We ran PBEsol ΔSCF on r2SCAN+rVV10 geometries on a surface Mo atom (bonded to 10 Mo, and to Ti of the adsorbate; 0.1 Å below the adsorbate-free surface's top heavy atom) beside intact adsorbed TiF4 on clean (110) surface of molybdenum (surface coverage 0.89 nm⁻²) (remark: its lab check passed, but had no case like this) and found that its Mo 3d5/2 binding energy (referenced to the Fermi level, calibrated to one measured line) is 227.43 eV and its Mo 3d5/2 CLS relative to the substrate component is -0.47 eV.